First-principles data

Task: estimate the AM05 result for substitutional N on the O site (site 3 of 3) in Ta₂O₅ (space group Cmmm) (20% N substitution) (remark: doubtful).
Answer: total spin moment per cell 0.143 Bohr magnetons and largest atomic spin magnetic moment 0.073 Bohr magnetons